Simulation summary

Calculations on a top Zr atom (originally bonded to 6 F) carrying 2 CH3COO (the surface has 2 F fewer) on β-ZrF4 (100) surface (1.54 nm² surface cell) with r2SCAN+rVV10 yield a Bader net atomic charge (NAC) of Zr of 2.88 e, a total Bader charge of the ligands of -1.26 e, a displacement of the Zr atom away from the surface of -0.05 angstrom, a shortest zirconium–surface bond length of 2.05 angstrom and a remaining back-bond count of the Zr atom to the surface of 5.